Computed values

crystal	symmetry	system	theory	average volume per atom [Å^3/atom]
LiCuGeSe3	P1	superlattice, 2/2 stacking	PET-OMAD-S (machine-learned potential)	22
CdHgC2N4	P-3m1	superlattice, 3/3 stacking	PET-MAD-S 1.6 (machine-learned potential)	14